| crystal | space group | system | method | result | experiment |
|---|---|---|---|---|---|
| Au3Ga2Sr | P6/mmm | - | r²SCAN | ΔHf -0.50 eV/atom | - |
| NiPt5 | Cmmm | - | r²SCAN | unit-cell edge length a 3.878 Å; lattice parameter b 11.66 Å; length of lattice vector c 3.895 Å; crystal density 19.49 g/cm^3; average nearest-neighbor distance ⟨dNN⟩ 2.705 Å | - |
| FePd | R-3m | - | r²SCAN | DOS near EF (about ±0.2 eV) 0.832 states/eV per atom; mean magnitude of the group velocity on the Fermi surface 4.082 10⁵ m/s; spin polarisation near the Fermi level -69.07 %; maximum atom-resolved spin moment 3.106 μ_B | FePd (CuAuI type, P4/mmm): ordered moment 2.85 μB (for Fe) |
| ordered CoPTe0.625Se0.375 | P1 | (001)-plane biaxial strain: -2% | GW (G0W0 from PBEsol) | computed minimum direct band gap 1.051 eV | - |